Calculated properties

Task: estimate the r2SCAN+rVV10 result for the etch step (*O)3Si(OH) + H2O(g) + H2O(g) → (*O)2Si(OH)2 + *OH + H2O(g) (H2O breaking the Si-O back bond, with a second H2O as the proton's relay) on amorphous SiO2 surface with 4.1 OH nm⁻² (Si site with initial Si–O bond lengths of 1.59, 1.61, 1.64 and 1.65 Å, cell area 1.45 nm²) (remark: not checked against measurements; one patch of a glass that a learned potential made; one site of one small amorphous model; the surface is metastable, as it has a lower form).
Answer: co-adsorption energy of both molecules before reaction (negative if bound) -1.36 eV, reaction energy (from the separated reactants to the separated products) -0.98 eV, reaction energy (from the separated reactants to the separated products, at the best site found) -1.27 eV and reaction energy (from the separated reactants to the adsorbed products, before desorption) -1.71 eV